{"formula": "N dangling bond (two Si back-bonds) carrying added H in the interface region of Si3N4 on polar GaN", "case": "5.3 Å into the amorphous Si3N4 from interface 1, the Ga face, (0001), of GaN against Si3N4", "xc": "HSE06 hybrid DFT", "remark": "one site in one model; a lower structure may be missing; not checked against measurements", "E_bind(H) referenced to H interstitial 1.8 Å deep in a-Si3N4, EF = (EV + EC)/2 of GaN, positive for binding [eV]": 0.12, "Eb (>0 bound) vs. interstitial H at 1.8 Å in a-Si3N4, EF = E_CBM(GaN) [eV]": 0.67}